Simulation summary

PBEsol predicts that In4ScAlN6 in P3m1 (at 5 GPa) has a V/N of 14.0 Å^3/atom.
PBE+U predicts that TmLi2In in Fm-3m (on the lattice of TmAu2In) has a net magnetic moment μ of 0.38 μB per atom.
HSE06@PBE gives ZrSi₄GeN₈ in #82 (+1.6% biaxial strain parallel to (001)) a computed band-gap energy of 3.56 eV.
PET-OMat-S (machine-learned potential) gives In₂PSb in #156 a formation energy from the elements of -0.11 eV per atom.
HSE03 predicts that CrBO3 in R-3c has a net magnetic moment μ of 0.60 μB per atom.
HSE06@PBE predicts that a nanosheet of GeSb₂Se₄ has a computed band-gap energy of 0.49 eV.
LAK gives hexagonal ReB2 in P63/mmc (at 8 GPa) a mean density of states in a window of roughly ±0.2 eV centred on EF of 0.198 states/eV per atom.
PBE+U gives K2Mn3HfF12 in R-3m a formation energy from the elements of -3.31 eV per atom.